DFT results

MACE-MPA-0 (machine-learned potential) predicts that KLaRu2O6 (P4/mmm, No. 123) (+2.4% shear strain between [110] and [001]) has an elastic strain energy of 1.410 meV/atom and a τ of 1.476 GPa.

LDA predicts that SnPbSeTe (P4/mmm, No. 123) (+3% uniaxial strain along [001]) has an elastic strain energy of 10.42 meV/atom and a uniaxial stress σ (positive in tension) of 3.627 GPa.

EAM (force field) predicts that Fe2CoAu (P4/mmm) (-3% biaxial strain in the (110) plane) has an elastic strain energy of 25.51 meV/atom and an average of the two in-plane principal stresses (tension taken as positive) of -11.85 GPa.

PET-OMat-S (machine-learned potential) gives MnPtTe2 (Imm2) (+2.4% biaxial strain in the (001) plane) an elastic strain energy of 6.206 meV/atom and an average of the two in-plane principal stresses (tension taken as positive) of 1.787 GPa.

PET-MAD-S 1.6 (machine-learned potential) predicts that ZrTi3V2N6 (Pmm2, No. 25) (+0.8% biaxial strain in the (001) plane) has an elastic strain energy of 1.844 meV/atom and an average of the two in-plane principal stresses (tension taken as positive) of 3.767 GPa.

PET-OMAD-S (machine-learned potential) predicts that Mg4As2O9 (P-3c1) (-2.4% biaxial strain in the (0001) plane) has an elastic strain energy of 13.74 meV/atom and an average of the two in-plane principal stresses (tension taken as positive) of -9.353 GPa.

PET-MAD-S 1.6 (machine-learned potential) gives In2GaAl5N8 (P3m1) (-0.8% biaxial strain in the (0001) plane) an elastic strain energy of 1.846 meV/atom and an average of the two in-plane principal stresses (tension taken as positive) of -3.169 GPa.

r²SCAN gives a 2D sheet of In2TeSe (+2.25% biaxial strain in its plane) an elastic strain energy of 7.530 meV/atom and a mean in-plane 2D stress (positive = tensile) of 1.342 N/m.

PET-MAD-S 1.6 (machine-learned potential) predicts that Si3Ge5 (Pm, No. 6) (+1% biaxial strain in the (010) plane) has an elastic strain energy of 2.176 meV/atom and an average of the two in-plane principal stresses (tension taken as positive) of 1.574 GPa.

GGA-PBEsol predicts that WSiC2 (I-42d, No. 122) (+2% biaxial strain in the (001) plane, other dimensions held) (remark: doubtful) has an elastic strain energy of 14.94 meV/atom.

PET-OMAD-S (machine-learned potential) gives TiHfCN (P4/mmm, No. 123) (+1.5% biaxial strain in the (001) plane) an elastic strain energy of 9.221 meV/atom and an average of the two in-plane principal stresses (tension taken as positive) of 8.737 GPa.

SevenNet-0+D3(BJ) (machine-learned potential) predicts that 2H-tin disulfide (-1.2% biaxial strain in the (0001) plane) has an elastic strain energy of 2.762 meV/atom and an average of the two in-plane principal stresses (tension taken as positive) of -1.666 GPa.

SevenNet-0 (machine-learned potential) gives ScCu2InO4 (C2/m, No. 12) (+2.4% biaxial strain in the (100) plane) an elastic strain energy of 9.042 meV/atom and an average of the two in-plane principal stresses (tension taken as positive) of 4.284 GPa.

PET-OMat-S (machine-learned potential) predicts that delafossite LuAgO2 (+1.5% uniaxial strain along [11-20], other dimensions held) has an elastic strain energy of 1.999 meV/atom and a uniaxial stress σ (positive in tension) of 2.721 GPa.

MEAM (force field) predicts that 21R-silicon carbide (R3m, No. 160) (+1.5% uniaxial strain along [1-100]) has an elastic strain energy of 2.559 meV/atom and a uniaxial stress σ (positive in tension) of 5.299 GPa.

MACE-MPA-0 (machine-learned potential) gives K2ClBr (R-3m, No. 166) (+0.8% biaxial strain in the (0001) plane) an elastic strain energy of 0.379 meV/atom and an average of the two in-plane principal stresses (tension taken as positive) of 0.217 GPa.